DFT results

crystal	space group	system	method	calculated smallest direct gap [eV]
Ga2BAs3	P3m1	-	DFT-HSE06	0.835
Rb2GeS3	C2/m	+1.5% biaxial strain in the (001) plane	DFT-PBEsol	2.275
aluminum indium gallium sulfide (AlInGa₂S₆)	R3	shear strain of +3.6% between the [0001] and [11̄00] directions	PBE+D3(BJ)	1.147
InAlPSb	Pmm2	(010)-plane biaxial strain: +0.75%	GW (G0W0 from PBE)	0.753
MgGeTi2O6	R3	-	r²SCANh	2.973
SiGe	Cc	-1% biaxial strain in the (010) plane	optB88-vdW	0.590
Cs2LiBiBr6	Fm-3m	-	PBE0@PBE	4.839
cadmium magnesium gallium oxide (CdMgGa₄O₈)	F4̄3m	(001)-plane biaxial strain: +1%	PBE+D3	2.282